Calculated properties

Task: estimate the r2SCAN result for Mg$_{2}$AgAuSe$_{4}$ (magnesium silver gold selenide) [Cmmm].
Answer: atomic volume 23.5 Å^3/atom

Task: estimate the PBEsol result for the Mg-Zn-Pt compound MgZnPt$_{6}$ [Fm-3m] (-0.8% biaxial strain in the (111) plane).
Answer: atomic volume 14.6 Å^3/atom

Task: estimate the r2SCAN result for V$_{2}$Mn$_{4}$GeSi [I4mm] (remark: doubtful).
Answer: electronic density of states near the Fermi level (within about 0.4 eV) 0.586 states/eV per atom, spin polarisation near the Fermi level -87.99 %, largest local spin magnetic moment μ$_{spin}$ 1.116 μB and E − E(P4/mmm order, 100% unlike pairs) 104.8 meV atom⁻¹

Q: What does r2SCAN+rVV10 give for C$_{6}$H$_{23}$N$_{3}$NiO$_{7}$Te [P-1]?
A: The hole effective mass (harmonic mean over directions) is 6.935 m_0 and the largest local spin magnetic moment μ$_{spin}$ is 1.638 μB.

Task: estimate the MS-PBEl result for C$_{7}$H$_{6}$N$_{4}$Te [P-1].
Answer: theoretical minimum direct band gap 1.901 eV

Q: What does LDA give for CsRbPtCl4Br2 [I-4m2] (remark: doubtful: it includes the strain energy of another functional's geometry)?
A: The E$_{form}$ is -1.43 eV per atom.

Task: estimate the PBEsol result for ScPt6Ag [P4/mmm].
Answer: atomic volume 15.4 Å^3/atom

Task: estimate the SCAN0 result for TlGaSSe [P6$_{3}$mc].
Answer: theoretical bandgap energy 1.76 eV

Q: What does r2SCAN+rVV10 give for the Mg-Ta-Ni-Pd compound Mg$_{4}$Ta$_{2}$Ni$_{3}$Pd$_{3}$ [P4/mmm]?
A: The atomic volume is 14.7 Å^3/atom.

Q: What does v2-sregTM give for HfCoGe (hafnium cobalt germanide) [Pnma] (+4.5% biaxial strain in the (010) plane)?
A: The electronic density of states near the Fermi level (within about 0.4 eV) is 0.730 states/eV per atom.

Task: estimate the PBEsol result for RbKC2O2 [Cmcm] (-3% uniaxial strain along [010]).
Answer: atomic volume 16.8 Å^3/atom

Task: estimate the PBEsol+U result for Rb$_{2}$ZnSnTe$_{4}$ (rubidium zinc tin telluride) [I-42m] (-1.5% uniaxial strain along [001]).
Answer: hole effective mass (harmonic mean over directions) 0.673 m_0

Task: estimate the SCAN result for ZrSi$_{2}$O$_{6}$ [C222] (at 5 GPa).
Answer: theoretical bandgap energy 5.51 eV

Q: What does r2SCAN+D3(BJ) give for C16H6Cl2N4 [P21/c]?
A: The unit cell dimension a is 3.735 angstrom, the length of lattice vector b is 19.20 angstrom, the c-axis length is 8.967 angstrom, the ρ is 1.724 g/cm^3, the average nearest-neighbour interatomic distance is 1.253 angstrom and the β angle of the conventional unit cell is 103.1 degrees.

Task: estimate the MACE-MPA-0 (machine-learned potential) result for Cu$_{2}$SnO$_{4}$ (copper tin oxide) [C2/m].
Answer: incompressibility 85 GPa

Task: estimate the GAM result for Be$_{2}$Zn$_{2}$STe$_{3}$ [R3m].
Answer: atomic volume 24.8 Å^3/atom

Q: What does r2SCAN give for RbGeBi [P63mc]?
A: The atomic volume is 36.3 Å^3/atom.

Task: estimate the PBEsol result for the Eu-Ni compound EuNi [Cmcm].
Answer: E$_{form}$ -0.21 eV per atom

Task: estimate the TM result for the Mg-Sc-Fe compound MgSc$_{2}$Fe [P4/mmm] (remark: doubtful).
Answer: average Fermi velocity 3.271 10⁵ m/s

Q: What does HSEsol give for Ru$_{4}$SiGe [Pmc2$_{1}$]?
A: The atomic volume is 12.9 Å^3/atom.

Q: What does PET-MAD-S 1.6 (machine-learned potential) give for the Mg-Zr-Ru-Rh compound MgZrRuRh [P-42m]?
A: The polycrystalline shear modulus in the Voigt-Reuss-Hill approximation is 76.29 GPa, the polycrystalline Young's modulus (Hill) is 194.3 GPa, the frequency of the highest optical mode at Γ in the computed cell is 321.2 cm^-1, the relative energy vs. F-43m ordering is 24.22 meV atom⁻¹, the ν (Hill average) is 0.274 and the speed of sound (longitudinal, polycrystalline) is 5.436 km/s.

Task: estimate the MS2 result for W$_{3}$MoO$_{12}$ (tungsten molybdenum oxide) [I4mm] (at 3 GPa) (remark: doubtful).
Answer: electron band mass 0.24 m_0

Task: estimate the PBEsol+D3(BJ) result for GaAl$_{2}$P$_{3}$ (gallium aluminum phosphide) [P3m1].
Answer: atomic volume 20.1 Å^3/atom

Q: What does HSE06 give for Mg3Y2LuN3O3 [C2/m]?
A: The E$_{form}$ is -2.17 eV per atom.

Q: What does HSE06 give for Y$_{2}$TiIrSi$_{2}$ (yttrium titanium iridium silicide) [P-4m2]?
A: The electronic density of states near the Fermi level (within about 0.2 eV) is 0.258 states/eV per atom, the spin polarisation near the Fermi level is 54.99 % and the largest local spin magnetic moment μ$_{spin}$ is 0.442 μB.

Q: What does LDA give for VFeCoGe (vanadium iron cobalt germanide) [P4mm]?
A: The electronic density of states near the Fermi level (within about 0.2 eV) is 1.193 states/eV per atom, the average Fermi velocity is 1.794 10⁵ m/s, the spin polarisation near the Fermi level is 19.86 % and the largest local spin magnetic moment μ$_{spin}$ is 0.595 μB.

Q: What does PBEsol give for the Hf-Ti-Cu compound Hf$_{2}$Ti$_{2}$Cu$_{3}$ [P3m1]?
A: The theoretical bandgap energy is 0.00 eV.

Q: What does r2SCAN give for the Rh-Ir-Al compound Rh$_{3}$IrAl$_{4}$ [P4/mmm] (at 2.5 GPa)?
A: The unit cell dimension a is 2.969 angstrom, the c-axis length is 11.90 angstrom, the ρ is 9.642 g/cm^3, the average nearest-neighbour interatomic distance is 2.569 angstrom, the shortest Rh nearest-neighbour distance is 2.565 angstrom and the maximum first-shell Rh–neighbour separation r$_{max}$ is 2.571 angstrom.

Q: What does r2SCAN0 give for Li$_{2}$Ta$_{2}$SeTe$_{3}$ [P3m1] (at 1 GPa)?
A: The theoretical bandgap energy is 1.67 eV.

Q: What does r2SCAN give for CaPbMo2O8 [I-4]?
A: The electron band mass is 2.12 m_0.

Task: estimate the PBEsol result for AgAlGeO$_{4}$ [I-4] (I-4 order with 100% unlike pairs).
Answer: atomic volume 14.2 Å^3/atom

Task: estimate the mBJ result for Na$_{4}$ZnAs$_{2}$ (sodium zinc arsenide) [R-3m].
Answer: theoretical minimum direct band gap 1.918 eV